## 4H-SiC (P63mc) with Mn on 6.25% of the C sites (3.0×10²¹ cm⁻³), periodic array of neutral dopants, site beside 4 Si (hexagonal), at the undoped r2SCAN lattice, site symmetry m, no spin-orbit coupling
TASK on r²SCAN geometries results
remark: not checked against measurements; another form is close in energy, and other methods may prefer it
minority-channel Mn d-level centroid in the conduction band, E − E_VBM: 4.38 eV
bottom of the minority-spin manganese d level in the conduction band above the valence band edge: 2.62 eV
highest energy of the minority-spin Mn d-like states in the conduction band above the top of the valence band: 7.36 eV
electron occupancy of the spin-down (minority) Mn d level in the conduction band: 0.0 %
fraction of the minority-spin Mn d conduction-band state localized on Mn: 49 %